La8SnAs5 (I-4)
functional: r2SCAN+rVV10
field gradient Vzz (Sn): 0.25 ×10²¹ V/m²
field gradient's asymmetry (Sn): 0.00

KCdAsO4 (R-3)
functional: DFT-r2SCAN
energy above hull: 0.0 meV/atom
cohesive energy: 3.94 eV/atom
density: 4.04 g/cm³

Y3Si2O6Cl5 (C2/m)
functional: DFT-r2SCAN
mean Bader basin volume (Y): 13.4 Å³
mean Bader basin volume (Si): 2.7 Å³
mean Bader basin volume (O): 16.2 Å³
mean Bader basin volume (Cl): 32.3 Å³

FeZr(PO4)3 (Pna2_1)
functional: r2SCAN+U
computed least direct gap: 0.19 eV

C18H6Mg3O12 (R-3)
functional: r2SCAN+rVV10
bulk over shear modulus: 3.09
longitudinal sound speed: 7.06 km/s
transverse sound speed: 3.35 km/s
mean sound speed: 3.77 km/s
Debye temperature: 530 K
minimum lattice thermal conductivity: 1.7 W/(m K)

Sc2Pd8Au (C2/m)
functional: DFT-r2SCAN
field gradient Vzz (Sc): 0.86 ×10²¹ V/m²
field gradient's asymmetry (Sc): 0.39
quadrupole coupling size (Sc): 4.57 MHz
highest NQR line (Sc): 0.963 MHz

Ti2WRh9 (P4/mmm)
functional: DFT-r2SCAN
electrons per atom (filled shells, Ti 3d): 2.7
band centre from the Fermi level (filled shells, Ti 3d): -2.41 eV
electrons per atom (filled shells, W 5d): 4.7
band centre from the Fermi level (filled shells, W 5d): -3.60 eV
electrons per atom (filled shells, Rh 4d): 8.2
band centre from the Fermi level (filled shells, Rh 4d): -3.01 eV

CaY2Te4 (P2/m)
functional: r2SCAN + spin-orbit coupling
valence split off energy: 0.88 eV
valence spin splitting: 0.00 meV
valence spin splitting coefficient α: 0.00 eV Å
conduction spin splitting: 0.00 meV
conduction spin splitting coefficient α: 0.00 eV Å

Nd3Cu4Sn4 (Immm)
functional: DFT-r2SCAN
electrons per atom (filled shells, Nd 5d): 2.3
band centre from the Fermi level (filled shells, Nd 5d): -2.18 eV
electrons per atom (filled shells, Cu 3d): 9.7
band centre from the Fermi level (filled shells, Cu 3d): -2.93 eV
electrons per atom (filled shells, Sn 5s): 1.4
band centre from the Fermi level (filled shells, Sn 5s): -7.62 eV

La2Pd3P (Fmmm)
functional: DFT-r2SCAN
permittivity at 633 nm (ε1): 2.2
permittivity at 633 nm (ε2): 16

tetradymite-type Hf2PTe2 (R-3m)
functional: r2SCAN+rVV10
plasma frequency: 3.92 eV
rms Fermi velocity: 7.14 ×10⁵ m/s
resistivity times mean free path: 23.1 ×10⁻¹⁶ Ω m²
lowest plasma frequency: 1.76 eV
highest plasma frequency: 4.64 eV
resistivity times mean free path along best axis: 16.4 ×10⁻¹⁶ Ω m²

CuMgSi2O6 (C2/c)
functional: r2SCAN+U
formation energy: -2.63 eV/atom

TaPd6Cu (P4/mmm)
functional: DFT-r2SCAN
nearest neighbours (Pd–Pd): 2.73 Å
nearest neighbours (Ta–Pd): 2.73 Å
nearest neighbours (Pd–Cu): 2.76 Å

LiMgCl3 (C2/m)
functional: DFT-r2SCAN
hole mass (at 8° from [101]): 1.2 m_e
hole mass (at 8° from [10−1]): 2.5 m_e
hole mass (along b): 10 m_e

geminite (CuHAsO4·H2O)
functional: DFT-HSE06
computed band gap: 3.88 eV

HoNiGe3 (Cmmm)
functional: DFT-r2SCAN
mean Bader basin volume (Ho): 16.3 Å³
mean Bader basin volume (Ni): 13.9 Å³
mean Bader basin volume (Ge): 19.3 Å³

ThTa2O7 (C2/m)
functional: r2SCAN shifted to the HSE06 gap
refractive index at 589 nm (nearly perpendicular to the bc plane): 2.13
refractive index at 589 nm (at 9° from c): 2.20
refractive index at 589 nm (along b): 2.24

Sc4MnGa3 (R-3m)
functional: r2SCAN + spin-orbit coupling
magnetic anisotropy constant: -0.095 MJ/m³
magnetic anisotropy energy: -0.090 meV per magnetic atom
spin magnetisation: 0.23 T

Sc2AgSi3 (Fmmm)
functional: DFT-r2SCAN
mean interband ε2 from 800 to 2500 nm: 30

Rb2NpPuSe4 (P2/m)
functional: r2SCAN+rVV10
electron effective mass: 9.20 m_e

HfSe2Cl12 (Fdd2)
functional: r2SCAN+rVV10
mean Bader charge (Hf): 2.49 e
mean Bader charge (Se): 1.34 e
mean Bader charge (Cl): -0.43 e

C32H28MnO10 (P-1)
functional: r2SCAN+rVV10
bulk modulus: 20 GPa

VCl3 (P-1)
functional: r2SCAN+U+rVV10
field gradient Vzz (V): -8.47 ×10²¹ V/m²
field gradient's asymmetry (V): 0.05
quadrupole coupling size (V): 10.7 MHz
highest NQR line (V): 2.28 MHz

Sr2YPd4Ge3 (P-4m2)
functional: DFT-r2SCAN
width of hyperbolic range: 0.00 eV
mean interband ε2 from 800 to 2500 nm: 32